Computed values

Compound	Space group	Case	Functional	Remark	Result
SnBi4S7	P-3m1	As-for-S substitution (site 2 of 4), on 1 of 21 sublattice sites	DFT-LDA	doubtful: it includes the strain energy of another functional's geometry	energy of substitution 1.2 eV
Ti6CN3(100) slab	P2_1/m	8.0 Å thick	r²SCAN+rVV10	-	near-Fermi-level density of states (DOS, window half-width ≈ 0.2 eV) 0.495 states/eV per atom
Sr2Ag(101) slab	I4/mcm	13.2 Å thick	r²SCAN+SOC	doubtful: it includes the strain energy of another functional's geometry	γ_surf 0.4 J/m²
PdCo2NiGe2	P3m1	-	SevenNet-0 (machine-learned potential)	-	elastic tensor component C11 222.5 GPa; elastic tensor component C12 169.7 GPa; elastic tensor component C13 101.2 GPa; elastic tensor component C33 125.8 GPa; elastic tensor component C44 22.34 GPa
CaLa2HfO6	P21/c	(010) surface, 11.9 Å film	HSE06 hybrid DFT	-	computed VBM–CBM gap 4.5 eV
ilmenite-type CuVO3	R-3	Ag-for-vanadium substitution, on 1 of 8 sublattice sites	r2SCAN meta-GGA	-	unit cell dimension a 5.000 Å; length of lattice vector c 13.98 Å; mean dopant–neighbour distance over the 3 closest atoms 2.119 Å; relative change in mean atomic volume 2.369 %
MgZn2Se3	I-4m2	(100) surface, 8.1 Å film	r2SCAN meta-GGA	-	conduction band minimum below the vacuum level 3.5 eV
Ti6CBi2	I4/mmm	(101) surface, 9.7 Å film	SOGGA	doubtful: it includes the strain energy of another functional's geometry	γ_surf 1.4 J/m²
Hf4FeGa(110) slab	P4/mcc	9.0 Å thick	r2SCAN meta-GGA	-	electron work function 3.2 eV
Mo3Al8	C2/m	Si-for-Al substitution (site 2 of 4), on 1 of 24 sublattice sites	r2SCAN meta-GGA	-	energy of substitution 0.5 eV
Ca5PdAu4	P4/mmm	-	PET-OMAD-S (machine-learned potential)	-	elastic tensor component C44 27.95 GPa; Poisson's ratio νH in the Hill approximation 0.316; longitudinal sound speed in the polycrystalline material 3.271 km s⁻¹; transverse elastic wave velocity in the polycrystal 1.696 km s⁻¹; elastic-constant Debye temperature TD 200.6 K
Ca4Pd2N	I4/mmm	P-for-N substitution, on 1 of 5 sublattice sites	DFT (PBEsol)	-	energy of substitution 1.3 eV
La2Cr2C3	C2/m	Fe-for-Cr substitution, on 1 of 8 sublattice sites	HSE06 hybrid DFT	-	near-Fermi-level density of states (DOS, window half-width ≈ 0.4 eV) 0.445 states/eV per atom
TbTlSe2(11-20) slab	R-3m	6.2 Å thick	HSE06 hybrid DFT	-	maximum spin magnetic moment on a single atom 5.914 μ_B
ZnInF6	R-3	-	SevenNet-0 (machine-learned potential)	-	volume 15 Å³ per atom
MoI3	Pmmn	neutral native Mo interstitial, 32-atom supercell, Mo-rich conditions	r²SCAN+rVV10	-	E_f 2.5 eV
Sc5PtIn4	P4/mmm	-	PET-OMat-S (machine-learned potential)	-	elastic tensor component C44 53.47 GPa; Poisson's ratio νH in the Hill approximation 0.274; longitudinal sound speed in the polycrystalline material 4.317 km s⁻¹; transverse elastic wave velocity in the polycrystal 2.409 km s⁻¹; elastic-constant Debye temperature TD 285.9 K
orthorhombic LaTaO4	-	-	r2SCAN meta-GGA	-	computed largest spacing between adjacent energy levels near the Fermi level 3.884 eV; computed energy gap between occupied and unoccupied states 3.884 eV
PbPo(001) slab	Fm-3m	9.9 Å thick	LAK	-	conduction band minimum below the vacuum level 3.8 eV
LaAg2Al2	I4/mmm	-	HSE06 hybrid DFT	-	near-Fermi-level density of states (DOS, window half-width ≈ 0.2 eV) 0.464 states/eV per atom
KAcCl4	P4/mmm	-	PET-OMat-S (machine-learned potential)	-	polycrystalline shear modulus in the Voigt-Reuss-Hill approximation 12.05 GPa; Hill-averaged Young's modulus 31.25 GPa; elastic tensor component C11 53.00 GPa; elastic tensor component C12 26.26 GPa; elastic tensor component C13 11.87 GPa; elastic tensor component C33 35.01 GPa
Zr5AlSn3	P6_3/mcm	B-for-Al substitution, on 1 of 4 sublattice sites	DFT (PBEsol)	-	energy of substitution -0.3 eV
vysotskite (PdS)	P4_2/m	Sb-for-Pd substitution (site 2 of 3), Sb doping level: 12.5%	r2SCAN meta-GGA	-	unit cell dimension a 6.659 Å; length of lattice vector c 6.641 Å; mean dopant–neighbour distance over the 4 closest atoms 2.636 Å; relative change in mean atomic volume 5.876 %
La2IrPd(010) slab	Amm2	7.9 Å thick	r2SCAN meta-GGA	-	γ_surf 1.1 J/m²